Q: What does r2SCAN+rVV10 give for ZrCl4 adsorbed on W(110), with half a layer of O in threefold hollows (2×1) (coverage 0.88 per nm², intact) (remark: at best metastable, as a reacted form is lower in r2SCAN+rVV10)?
A: The net Bader charge on the adsorbate is -0.07 e and the work function change on adsorption is 0.55 eV.

Task: estimate the r2SCAN+rVV10 result for Y-substituted wurtzite GaN (4.17% cation-site substitution) (fully relaxed, single Ga46Y2N48 SQS) (remark: not checked against measurements).
Answer: lattice constant a 3.202 Å and lattice constant c 5.199 Å

Task: estimate the scalar-relativistic ωB97M-V result for a pair of neutral O and Bi atoms in vacuum (zero of energy at infinitely separated atoms, lowest electronic state obtained) (remark: not checked against measurements).
Answer: interaction energy (0.2 Å apart) 10445.4 eV, interaction energy (0.25 Å apart) 6500.6 eV, interaction energy (0.3 Å apart) 4209.0 eV, interaction energy (0.35 Å apart) 2847.4 eV, interaction energy (0.4 Å apart) 2003.3 eV and interaction energy (0.45 Å apart) 1448.9 eV

Task: estimate the r2SCAN + Boltzmann transport with a constant mean free path result for SrSnP (P4/nmm) (r2SCAN structure) (remark: not checked against measurements; without dispersion, so weakly bound layers or chains may lie too far apart).
Answer: transverse orbital magnetoresistance Δρ/ρ (averaged over three axes, with field times mean free path at 100 T nm) 0.62 %, transverse orbital magnetoresistance Δρ/ρ (averaged over three axes, with field times mean free path at 1000 T nm) 19 %, longitudinal orbital magnetoresistance Δρ/ρ (averaged over three axes, with field times mean free path at 100 T nm) 0.14 % and longitudinal orbital magnetoresistance Δρ/ρ (averaged over three axes, with field times mean free path at 1000 T nm) 3.7 %